Calculated properties

Task: estimate the PBEsol at r2SCAN's lattice result for hydrogen at an interstitial site neighboring a carbon dopant on a silicon site (H$_\text{i}$–C$_\text{Si}$) in β-Si$_3$N$_4$ (C1-symmetric defect with net charge +1).
Answer: H–N bond length at the defect 1.027 angstrom, H···N distance from the defect H atom to the nearest acceptor it points toward 1.922 angstrom and ⟨d(C–N)⟩ over 3 N neighbors of the defect C 1.395 angstrom

Q: What does RPBE//rev-vdW-DF2 give for Ir(CH$_2$CHCH$_2$)(CO)$_3$* + O* -> Ir(CH$_2$CHCH$_2$)(CO)$_2$* + CO$_2$* on Ir (211) (remark: this method puts whole depositions too far uphill)?
A: The surface reaction energy ΔE, each adsorbate in its own cell is -1.45 eV.